{"compound": "Cu2 Mg1 Se3 Si1 Te1", "space_group": "Cm", "system": "point defect P_Si", "method": "r2SCAN with HSE06 band edges", "unpaired electron number in the q = +1 state": 0.00, "unpaired electron number in the q = 0 state": 1, "unpaired electron number in the q = -1 state": 0.00}
{"compound": "C₁₅H₁₂CoN₆O₃", "space_group": "P1̄", "system": "(100) surface plane, terminated by N (out of CNH₂) over N, C (out of C₃NH), C, C, 2 C, H, C₂NH (out of C₃NH), C, C, NH, CH₂ (out of CNH₂) and H, from the bulk band edges", "method": "r2SCAN+rVV10", "IP [eV]": 5.61}
{"compound": "alpha-SnS", "space_group": "Pnma", "system": "Mg on Sn's site, in the growth that favours it most", "method": "r2SCAN+rVV10 with HSE06 band edges", "defect formation energy ΔH_D,q (q = 0, E_F = E_V) [eV]": 1.11, "defect formation energy ΔH_D,q (q = -1, E_F = E_V) [eV]": 2.43, "defect formation energy ΔH_D,q (q = -2, E_F = E_V) [eV]": 3.89}
{"compound": "Fe1 O1", "space_group": "C2/m", "system": "(111) surface plane, terminated by Fe1 O1 over Fe1 O1", "method": "r2SCAN+U", "μ_loc (topmost Fe atoms) [μB]": 3.36}